Calculated properties

When Ru in place of Si at the Σ9 (CSL) (221)[11̄0] symmetric tilt GB of fluorite CoSi₂ (one solute atom per 1.27 nm²) is calculated with RPBE (remark: not checked against measurements), the change in ideal work of separation per segregant atom, Rice-Wang thermodynamic model, segregant at its most favourable site on either fracture surface (negative if embrittling) is 0.36 eV. We ran DFT-r2SCAN on Sn solute at the (112̄3)[11̄00] symmetrical tilt grain boundary in hcp Ru (one solute atom per 0.83 nm²) (remark: only its sign was checked against measurements; the host has moments that may be an artifact) and found that its change in ideal work of separation per segregant atom, Rice-Wang thermodynamic model, segregant at its most favourable site on either fracture surface (negative if embrittling) is -1.78 eV and its Δ(2γ_int), solute at its most stable site on either fracture surface is -0.34 J m-2. When Ta at the Rh/TiN coincidence phase boundary with (111) planes facing each other and Ti-terminated TiN (one solute atom per 1.00 nm², matched at 16:13 surface cells, rotated by 13.9°, TiN strained by -0.4% and -0.4%) is calculated with RPBE (remark: the same calculation in r2SCAN missed its lab check; an idealized interface, with no sites tried inside the TiN; the conductor would break within itself first), the Rice-Wang ΔW_sep per solute, solute retained on the cleaved TiN surface (< 0 embrittling) is 4.02 eV. We ran DFT-r2SCAN on Sb segregant at the coincidence interface between Mo(110) and β-Si₃N₄(0001) (one solute atom per 1.05 nm², matched at 15:2 surface cells, rotated by 19.5°, Si3N4 strained by 3.6% and 1.5%) (remark: this method missed its lab check; an idealized interface, with no sites tried inside the Si3N4; the fracture surfaces are metastable) and found that its Rice-Wang embrittlement energy per solute atom, signed negative for embrittlers and positive for cohesion enhancers, solute ending up on the Mo fracture surface is -1.39 eV and its Δ(2γ_int), solute on the Mo fracture surface is -0.21 J m-2. When V at the Σ5 symmetric tilt grain boundary on the (210) plane with [001] tilt axis in fcc Cu (one solute atom per 0.86 nm²) is calculated with DFT-r2SCAN (remark: only its sign was checked against measurements), the change in ideal work of separation per segregant atom, Rice-Wang thermodynamic model, segregant at its most favourable site on either fracture surface (negative if embrittling) is 0.07 eV and the Δ(2γ_int), solute at its most stable site on either fracture surface is 0.01 J m-2. When Rh at the Σ3 (111)[1-10] symmetric tilt grain boundary in bcc Mo (one solute atom per 0.69 nm²) is calculated with DFT-PBEsol (remark: only its sign in r2SCAN was checked against measurements), the change in ideal work of separation per segregant atom, Rice-Wang thermodynamic model, segregant at its most favourable site on either fracture surface (negative if embrittling) is 0.16 eV. We ran r2SCAN+rVV10 on Cu at the coincidence interface of Mo(110) with two sheets of graphene (one solute atom per 1.12 nm², matched at 16:22 surface cells, rotated by 6.2°, graphene strained by -0.1% and -2.6%) (remark: the same calculation in r2SCAN missed its lab check; an idealized interface, with no sites tried inside the graphene) and found that its Rice-Wang embrittlement energy per solute atom, signed negative for embrittlers and positive for cohesion enhancers, solute ending up on the Mo fracture surface is 0.03 eV and its Δ(2γ_int), solute on the Mo fracture surface is 0.00 J m-2. We ran RPBE on Ru at the W(001)/TiN(001) coincidence interface (one solute atom per 0.80 nm², matched at 8:9 surface cells, rotated by 45°, TiN strained by -0.2% and -0.2%) (remark: the same calculation in r2SCAN missed its lab check; an idealized interface, with no sites tried inside the TiN) and found that its Rice-Wang embrittlement energy per solute atom, signed negative for embrittlers and positive for cohesion enhancers, solute ending up on the W fracture surface is -0.15 eV. When Zn impurity at the Σ9 (114)[11̄0] symmetric tilt grain boundary in face-centered cubic Rh (one solute atom per 1.23 nm²) is calculated with DFT-r2SCAN (remark: only its sign was checked against measurements; the host has moments that may be an artifact; the fracture surfaces are metastable), the change in ideal work of separation per segregant atom, Rice-Wang thermodynamic model, segregant at its most favourable site on either fracture surface (negative if embrittling) is -0.54 eV and the Δ(2γ_int), solute at its most stable site on either fracture surface is -0.07 J m-2. We ran RPBE on Cl at the Σ9 (221)[1-10] symmetric tilt grain boundary in bcc W (one solute atom per 0.90 nm²) (remark: only its sign in r2SCAN was checked against measurements) and found that its solute-induced change in the work of separation per solute atom in the Rice-Wang model, solute staying where cleavage leaves it (negative = embrittling) is -3.75 eV. When substitutional Ti on Si sites at the WSi₂(110)/TiN(111) interface (tetragonal WSi₂, N-terminated TiN) (one solute atom per 0.71 nm², matched at 4:9 surface cells, rotated by 0.2°, TiN strained by 1.2% and 0.4%) is calculated with RPBE (remark: the same calculation in r2SCAN missed its lab check; an idealized interface, with no sites tried inside the TiN; the fracture surfaces are metastable), the Rice-Wang ΔW_sep per solute, solute retained on the cleaved WSi₂ surface (< 0 embrittling) is 0.08 eV. We ran DFT-PBEsol on manganese at the coincidence-lattice interface of iridium (111) with the oxygen-terminated (0001) face of α-quartz SiO₂ (one solute atom per 0.83 nm², matched at 13:4 surface cells, rotated by 13.9°, SiO2 strained by -0.4% and -0.4%) (remark: the same calculation in r2SCAN missed its lab check; an idealized interface, with no sites tried inside the SiO2; the partner has distorted; the fracture surfaces are metastable; the bare oxygen-rich face may have a lower form) and found that its Rice-Wang embrittlement energy per solute atom, signed negative for embrittlers and positive for cohesion enhancers, solute ending up on the Ir fracture surface is 0.89 eV.